First-principles data

| Crystal | Space group | Case | Theory | Result |
|---|---|---|---|---|
| P2Rh2Y | P4/nmm | -1% uniaxial strain along [001] | r²SCAN | lattice constant a 4.115 Å; lattice constant c 9.361 Å; density 7.474 g/cm³; mean distance to the nearest neighbour 2.487 Å; shortest distance from P to its first shell of neighbours 2.313 Å; longest distance from P to its first shell of neighbours 2.435 Å |
| Ba2PbS3 | P-3m1 | - | PBEsol+D3(BJ) | bulk modulus 58 GPa |